According to r2SCAN meta-GGA, NbRu3Si4 [R3] has a calculated bandgap energy of 0.00 eV.
At the TM level, MgHfGeO5 [Cmc2_1, #36] shows a me* of 0.47 m₀.
At the B3PW91 level, Rb2TiF6 [Fm-3m] shows an absorption edge at α = 10 μm⁻¹ of 7.706 eV, an optical reflectance for 589 nm light of 3.709 %, a n at 589 nm of 1.477, a k (589 nm) of 0.000, a n at 193 nm of 1.649 and a k (193 nm) of 0.000.
At the r2SCAN meta-GGA level, LiRhS2 [P-3m1] shows an orientationally averaged effective hole mass (harmonic average) of 1.221 m₀.